First-principles data

compound	symmetry	functional	remark	Cd2SeS–Cd2TeSe mixing energy (P3m1 endmembers as reference) [meV per atom]
Cd8Te3Se4S	P3m1	PBEsol+D3	doubtful: it includes the strain energy of another functional's geometry	0.727